First-principles data

VP (I4$_{1}$md) by PET-MAD-S 1.6 (machine-learned potential) → ΔE relative to the NiAs-type structure -8.52 meV per atom